Simulation summary

La3Al3Si2 [Cmcm] by DFT-r2SCAN -> absorptive part ε2 of the interband dielectric function averaged from 800 to 2500 nm 28
Sn3SbAs4 [Cmmm] by DFT-r2SCAN -> absorptive part ε2 of the interband dielectric function averaged from 800 to 2500 nm 28
Hf4NbAl3 [P4/mmm] by DFT-r2SCAN -> absorptive part ε2 of the interband dielectric function averaged from 800 to 2500 nm 34
Y4CTeSe2 [P2/m] by DFT-r2SCAN -> absorptive part ε2 of the interband dielectric function averaged from 800 to 2500 nm 10
CuAu6Ga [I4/mmm] by DFT-r2SCAN -> absorptive part ε2 of the interband dielectric function averaged from 800 to 2500 nm 32
Pd2Zn [P-3m1] by DFT-r2SCAN -> absorptive part ε2 of the interband dielectric function averaged from 800 to 2500 nm 43
Hf6AuAs2 [P-62m] by DFT-r2SCAN -> absorptive part ε2 of the interband dielectric function averaged from 800 to 2500 nm 29
Co2NiPt [I-4m2] by DFT-r2SCAN -> absorptive part ε2 of the interband dielectric function averaged from 800 to 2500 nm 44
Ba2Sn2Sb2P [C2/m] by r2SCAN+rVV10 -> absorptive part ε2 of the interband dielectric function averaged from 800 to 2500 nm 12
Ti2PdC [R-3m] by DFT-r2SCAN -> absorptive part ε2 of the interband dielectric function averaged from 800 to 2500 nm 38
Pd4CuZn3 [I4/mmm] by DFT-r2SCAN -> absorptive part ε2 of the interband dielectric function averaged from 800 to 2500 nm 23
CrPdAl2 [P4/mmm] by DFT-r2SCAN -> absorptive part ε2 of the interband dielectric function averaged from 800 to 2500 nm 15
VCr2 [I4/mmm] by DFT-r2SCAN -> absorptive part ε2 of the interband dielectric function averaged from 800 to 2500 nm 17
Ba2GaSn2 [C2/m] by DFT-r2SCAN -> absorptive part ε2 of the interband dielectric function averaged from 800 to 2500 nm 17
Sc2NS [P63/mmc] by DFT-r2SCAN -> absorptive part ε2 of the interband dielectric function averaged from 800 to 2500 nm 3.0
ZrPd3 [P63/mmc] by DFT-r2SCAN -> absorptive part ε2 of the interband dielectric function averaged from 800 to 2500 nm 18